First-principles data

[v2-sregTM] VMo₂O₈ (space group P3̄m1, no. 164): density of states within about 0.4 eV of the Fermi energy = 0.212 states/eV per atom, spin polarization near EF = 94.29 %, largest single-site spin moment (m_max) = 0.845 Bohr magnetons
[SCAN+rVV10] Rh₂CoBi (space group I4/mmm, no. 139), ↑↑↓: density of states within about 0.4 eV of the Fermi energy = 0.419 states/eV per atom, spin polarization near EF = -1.08 %, largest single-site spin moment (m_max) = 2.109 Bohr magnetons, ΔE with respect to the parallel-spin start = 75.08 meV per Co atom
[DFT (PBEsol)] Ca₈Zn₆CdGa (space group Cmmm, no. 65): density of states within about 0.4 eV of the Fermi energy = 0.644 states/eV per atom
[DFT (r2SCAN)] BaRhSi (space group P2₁3, no. 198), (110)-plane biaxial strain: -3%, cell clamped out of plane: density of states within about 0.4 eV of the Fermi energy = 0.651 states/eV per atom, mean biaxial stress (tension positive) = -5.436 GPa